Cl4 H2 K6 O12 Pt2 S3 Se1 (No. 1)
functional: r²SCAN
density: 3.34 g/cm3
energy above the convex hull of competing phases: 110 meV atom⁻¹
crystal binding energy relative to isolated atoms: 3.92 eV/atom

Ca-Mg-Sn compound CaMgSn (No. 62)
functional: r²SCAN
density: 3.76 g/cm3
energy above the convex hull of competing phases: -89 meV atom⁻¹
crystal binding energy relative to isolated atoms: 3.00 eV/atom
density of states at the Fermi level: 0.04 per eV per atom

zirconium manganese iron silicide (Zr2Mn2FeSi) (No. 63)
functional: r²SCAN
density: 6.87 g/cm3
energy above the convex hull of competing phases: 61 meV atom⁻¹
crystal binding energy relative to isolated atoms: 4.94 eV/atom
density of states at the Fermi level: 0.43 per eV per atom

SrCrO3 (P4/mmm)
functional: r²SCAN
density: 5.62 g/cm3
energy above the convex hull of competing phases: 21 meV atom⁻¹
crystal binding energy relative to isolated atoms: 5.44 eV/atom

calcium bismuth nitride (CaBiN) (No. 57)
functional: r2SCAN+rVV10
density: 6.94 g/cm3
energy above the convex hull of competing phases: 2 meV atom⁻¹
crystal binding energy relative to isolated atoms: 3.89 eV/atom
density of states at the Fermi level: 0.10 per eV per atom

Cl1 Cs2 Ir2 P2 (No. 139)
functional: r2SCAN+rVV10
density: 7.06 g/cm3
energy above the convex hull of competing phases: 8 meV atom⁻¹
crystal binding energy relative to isolated atoms: 4.79 eV/atom
density of states at the Fermi level: 0.15 per eV per atom

Ba7 Ca8 O32 Pd1 (No. 1), no spin
functional: PBE0
density: 4.38 g/cm3

Ca-Be compound CaBe5 (No. 191)
functional: GGA-PBEsol
density: 2.03 g/cm3
energy above the convex hull of competing phases: 186 meV atom⁻¹
density of states at the Fermi level: 0.35 per eV per atom

barium calcium tin telluride (Ba2CaSnTe4) (No. 10)
functional: r²SCAN
density: 5.13 g/cm3
energy above the convex hull of competing phases: 48 meV atom⁻¹
crystal binding energy relative to isolated atoms: 3.87 eV/atom

Be2 Mg1 O8 P2 (No. 147)
functional: r²SCAN
density: 2.99 g/cm3
energy above the convex hull of competing phases: -25 meV atom⁻¹
crystal binding energy relative to isolated atoms: 5.77 eV/atom

cesium palladium telluride (Cs2Pd3Te4) (No. 69)
functional: r2SCAN+rVV10
density: 6.16 g/cm3
energy above the convex hull of competing phases: -35 meV atom⁻¹
crystal binding energy relative to isolated atoms: 3.50 eV/atom

CaAu2HfO4 (C2/c)
functional: r²SCAN
density: 9.17 g/cm3
energy above the convex hull of competing phases: 97 meV atom⁻¹
crystal binding energy relative to isolated atoms: 5.59 eV/atom

H2 Mo1 N2 (No. 160)
functional: r2SCAN+rVV10
density: 5.28 g/cm3
energy above the convex hull of competing phases: -78 meV atom⁻¹
crystal binding energy relative to isolated atoms: 4.61 eV/atom

Ag7 Al1 Hg4 Se8 Sn3 Tc1 Te8 (No. 1)
functional: r2SCAN+rVV10
density: 6.44 g/cm3
energy above the convex hull of competing phases: 133 meV atom⁻¹
crystal binding energy relative to isolated atoms: 2.92 eV/atom

Pd3Hg (I4/mmm)
functional: r²SCAN
density: 13.39 g/cm3
energy above the convex hull of competing phases: -17 meV atom⁻¹
crystal binding energy relative to isolated atoms: 3.36 eV/atom
density of states at the Fermi level: 0.56 per eV per atom

Fe1 Mn1 Sc1 Si2 Ta1 (No. 26)
functional: r²SCAN
density: 7.41 g/cm3
energy above the convex hull of competing phases: 20 meV atom⁻¹
crystal binding energy relative to isolated atoms: 5.45 eV/atom
density of states at the Fermi level: 0.45 per eV per atom

Nb-Pd compound NbPd2 (No. 71)
functional: r²SCAN
density: 10.87 g/cm3
energy above the convex hull of competing phases: -34 meV atom⁻¹
crystal binding energy relative to isolated atoms: 5.31 eV/atom
density of states at the Fermi level: 0.58 per eV per atom

Ge1 Li2 Pb1 S3 (No. 160)
functional: r²SCAN
density: 4.61 g/cm3
energy above the convex hull of competing phases: 137 meV atom⁻¹
crystal binding energy relative to isolated atoms: 3.51 eV/atom

W31N48 (Amm2)
functional: r²SCAN
density: 12.26 g/cm3
energy above the convex hull of competing phases: 57 meV atom⁻¹
crystal binding energy relative to isolated atoms: 6.53 eV/atom
density of states at the Fermi level: 0.12 per eV per atom

scandium gallium sulfide (ScGaS3) (No. 159)
functional: r2SCAN+rVV10
density: 3.19 g/cm3
energy above the convex hull of competing phases: 29 meV atom⁻¹
crystal binding energy relative to isolated atoms: 4.78 eV/atom

thallium indium zirconium oxide (Tl3InZr2O10) (No. 11)
functional: r²SCAN
density: 8.11 g/cm3
energy above the convex hull of competing phases: 86 meV atom⁻¹
crystal binding energy relative to isolated atoms: 5.00 eV/atom

mercury sulfide (HgS8) (No. 5)
functional: r2SCAN+rVV10
density: 3.59 g/cm3
energy above the convex hull of competing phases: 180 meV atom⁻¹
crystal binding energy relative to isolated atoms: 2.69 eV/atom

Al5 Ba2 Ir7 Pt2 Zr3 (No. 99)
functional: r²SCAN
density: 11.23 g/cm3
energy above the convex hull of competing phases: 54 meV atom⁻¹
crystal binding energy relative to isolated atoms: 6.23 eV/atom
density of states at the Fermi level: 0.40 per eV per atom

KNa3Sr2Te2I4 (C2/m)
functional: r2SCAN+rVV10
density: 4.01 g/cm3
energy above the convex hull of competing phases: 40 meV atom⁻¹
crystal binding energy relative to isolated atoms: 3.23 eV/atom